DFT results

Within r²SCAN, the (110) surface of La2Ni5C3 in P4/mbm (no spin) is found to have a surface energy per unit area of 1.9 J m-2.
The (110) surface of LaNiGe2 in Cmcm (no spin) was studied in r²SCAN, where its surface energy per unit area equals 1.2 J m-2.
a (110)-oriented cubic MgPd₂Zn surface in Fm-3m was studied in r²SCAN, where its surface energy per unit area equals 1.2 J m-2.
a (101)-oriented tetragonal BaBe₄Si₃ surface in P4/mmm (differently terminated) was studied in r²SCAN, where its surface energy per unit area equals 0.9 J m-2.
a (001)-oriented tetragonal CuZnS₂ surface in P-4m2 was studied in r²SCAN, where its surface energy per unit area equals 0.6 J m-2.
a (10-14)-oriented ilmenite-type CuVO₃ surface in R-3 was studied in r²SCAN+rVV10, where its surface energy per unit area equals 0.8 J m-2.
a (211)-oriented cubic Y₂NiPt surface in Fm-3m (ISPIN = 1) was studied in r²SCAN, where its surface energy per unit area equals 1.2 J m-2.
a (311)-oriented cubic YAuTl surface in F-43m was studied in r²SCAN, where its surface energy per unit area equals 0.9 J m-2.
Within PBE, a (001)-oriented orthorhombic BaSb₂ surface in Cmcm (remark: perhaps lowered by a distortion) is found to have a surface energy per unit area of 0.3 J m-2.
Within r²SCAN, a (100)-oriented tetragonal TiSn₂O₄ surface in P4₂/mbc is found to have a surface energy per unit area of 0.3 J m-2.
Within r²SCAN+rVV10, a (001)-oriented tetragonal CsPdPtGe₂ surface in I4mm is found to have a surface energy per unit area of 0.4 J m-2.
a (111)-oriented cubic CeIr₃ surface in Pm-3m was studied in PBE, where its surface energy per unit area equals 1.8 J m-2.
Within r²SCAN, a (331)-oriented cubic Ba₂PdAu surface in Fm-3m is found to have a surface energy per unit area of 0.5 J m-2.
Within r²SCAN+rVV10, a (01-12)-oriented rhombohedral CaCN₂ surface in R-3m is found to have a surface energy per unit area of 0.6 J m-2.
Within r²SCAN+rVV10, the (110) surface of Pt3Ga7 in Im-3m is found to have a surface energy per unit area of 1.4 J m-2.
Within r²SCAN+rVV10, a (101)-oriented ε-TiH₂ surface is found to have a surface energy per unit area of 1.6 J m-2.
The (110) surface of L12 Pt3Pb in Pm-3m was studied in r²SCAN+rVV10, where its surface energy per unit area equals 1.5 J m-2.
The (112) surface of LaIrAs in I41md was studied in r²SCAN+rVV10, where its surface energy per unit area equals 1.2 J m-2.
a (131)-oriented orthorhombic DyNiGe₂ surface in Cmcm (ISPIN = 1) was studied in r²SCAN, where its surface energy per unit area equals 1.1 J m-2.
Within r²SCAN, the (0001) surface of PtTl in P6/mmm (another cut) is found to have a surface energy per unit area of 0.7 J m-2.
The (101) surface of Ca2ZnSi2O7 in P-421m was studied in r²SCAN, where its surface energy per unit area equals 0.9 J m-2.
Within r²SCAN+rVV10, the (001) surface of Ba3IrC in Pmmm is found to have a surface energy per unit area of 0.4 J m-2.
a (001)-oriented tetragonal SrRu₂Si₂ surface in I4/mmm was studied in PBE, where its surface energy per unit area equals 1.0 J m-2.
a (12-30)-oriented hexagonal La₃Mg₃Ni₂Au surface in P-6 (ISPIN = 1) was studied in r²SCAN, where its surface energy per unit area equals 1.0 J m-2.
a (001)-oriented monoclinic BeW₂S₇ surface in C2 was studied in r²SCAN+rVV10, where its surface energy per unit area equals 0.1 J m-2.
a (111)-oriented orthorhombic CeIr surface in Cmcm was studied in r²SCAN+rVV10, where its surface energy per unit area equals 1.4 J m-2.
Within r²SCAN+rVV10, a (20-1)-oriented monoclinic K₂BaTe₂ surface in C2/m is found to have a surface energy per unit area of 0.2 J m-2.
The (11-1) surface of CrTiO5 in Cc (no spin) was studied in r²SCAN+rVV10 (remark: may be polar), where its surface energy per unit area equals 0.6 J m-2.
Within r²SCAN+rVV10, a (010)-oriented orthorhombic BaMgHg₂S₄ surface in I222 is found to have a surface energy per unit area of 0.4 J m-2.
Within r²SCAN+rVV10, a (101)-oriented tetragonal NiCuH surface in P4/mmm (ISPIN = 1) is found to have a surface energy per unit area of 1.8 J m-2.
Within r²SCAN+rVV10, a (101)-oriented orthorhombic GaZrSe surface in Pnma is found to have a surface energy per unit area of 1.0 J m-2.
The (11-21) surface of LuAuIn in P-62m was studied in r²SCAN+rVV10, where its surface energy per unit area equals 1.4 J m-2.